Calculated properties

Formula; System; Theory; Result
bare TiN film surface, (100) orientation; reaction W(NtBu)2(NMe2)2 → W(NtBu)2(NMe2)* + NMe2* (dissociative adsorption), surface cell area 1.16 nm²; r2SCAN+rVV10; "change in zero-point energy on adsorption, before reaction 0.04 eV; zero-point vibrational energy (ZPVE) correction to the reaction energy of the product relative to the separated reactants 0.00 eV"
unpassivated clean GaN(10-10) surface; "reaction GaCl3(g) → GaCl2* + Cl* (dissociative adsorption; GaCl2 goes to the Ga atom and Cl to the N atom) at two top atoms that face each other across a trough (bare Ga and bare N), surface cell area 1.32 nm²"; r2SCAN+rVV10; change in zero-point energy on adsorption, before reaction 0.03 eV
Ge(100)-(2×1), with one F on each dimer atom; etch step (*Ge)2(*GeF)GeF + Cl2(g) → (*Ge)2GeClF + *GeClF (Cl2 breaking the Ge-Ge dimer bond), 1.28 nm² cell; r2SCAN+rVV10; "change in zero-point energy upon adsorption, before reaction 0.02 eV; change in zero-point energy from the separated reactants to the product 0.03 eV"
bare MgO film surface, (100) orientation; reaction H2S → SH* + H* (dissociative adsorption), surface cell area 1.41 nm²; r2SCAN+rVV10; "change in zero-point energy on adsorption, before reaction 0.04 eV; zero-point vibrational energy (ZPVE) correction to the reaction energy of the product relative to the separated reactants 0.10 eV"